First-principles data

C₂₄H₃₄CoN₂O₁₀ in P1̄ / r2SCAN+rVV10 / total magnetic moment per atom: 0.04 μB per atom
Ba₂AcMoO₆ in P2₁/c / r2SCAN+U / total magnetic moment per atom: 0.10 μB per atom
HfRhIrSn in F-43m / r²SCAN / total magnetic moment per atom: 0.00 μB per atom
LiPbNpCl₆ in P3̄1c / r2SCAN+U / total magnetic moment per atom: 0.44 μB per atom
Ag₃GeF₆ in Pnnm / r²SCAN / total magnetic moment per atom: 0.00 μB per atom
PuPtGe in Imm2 / r²SCAN / total magnetic moment per atom: 0.00 μB per atom
Sc₃MnRu₄ in P4/mmm / r²SCAN / total magnetic moment per atom: 0.00 μB per atom
Mn₂Co₂RhPtAl₂ in P4̄m2 / r²SCAN / total magnetic moment per atom: 1.16 μB per atom
Ta₂MoSe₄S₂ in P3m1 / r2SCAN+rVV10 / total magnetic moment per atom: 0.18 μB per atom
K₃Ni₂SbO₆ in C2/m / r2SCAN+U / total magnetic moment per atom: 0.00 μB per atom
NaCaMnBr₅ in C2/c / r2SCAN+U+rVV10 / total magnetic moment per atom: 0.00 μB per atom
GdPdIn2 in Cmcm / r²SCAN / total magnetic moment per atom: 1.85 μB per atom
Sc₄Co₂RuSn in R3̄m / r²SCAN / total magnetic moment per atom: 0.00 μB per atom
RbPbTiCl₆ in P1 / r2SCAN+U+rVV10 / total magnetic moment per atom: 0.11 μB per atom
Rb₂NpI₄Br₂ in C2/m / r2SCAN+rVV10 / total magnetic moment per atom: 0.33 μB per atom
Sc2ZrO in P63/mmc / r²SCAN / total magnetic moment per atom: 0.00 μB per atom
U₂(PO₄)₃ in Cc / r2SCAN+U / total magnetic moment per atom: 0.18 μB per atom
Ni₂Pd₂Pt₅ in C2/m / r²SCAN / total magnetic moment per atom: 0.44 μB per atom
Sc₂ZrFe₄Ge₄ in Immm / r²SCAN / total magnetic moment per atom: 0.00 μB per atom
KCo2ScCl8 in C2/m / r2SCAN+U+rVV10 / total magnetic moment per atom: 0.00 μB per atom
PbCu₂(TeO₃)₂Cl₂ in P2₁ / r2SCAN+U / total magnetic moment per atom: 0.00 μB per atom
1:2 ordered perovskite Sr₃NiTa₂O₉ / r2SCAN+U / total magnetic moment per atom: 0.00 μB per atom
Sc6MgNi2 in Immm / r²SCAN / total magnetic moment per atom: 0.00 μB per atom
Sc₃MnIr₄ in P4/mmm / r²SCAN / total magnetic moment per atom: 0.00 μB per atom